| Crystal | Case | Method | Remark | Lowest segregation energy, referenced to a substitutional site in bulk W (negative values favour segregation) [eV] |
|---|---|---|---|---|
| Sn at the Σ5 symmetric tilt grain boundary with [001] tilt axis and (210) GB plane in bcc W | 1 solute atom per 0.90 nm² | RPBE | the same calculation in r2SCAN missed its lab check | -1.24 |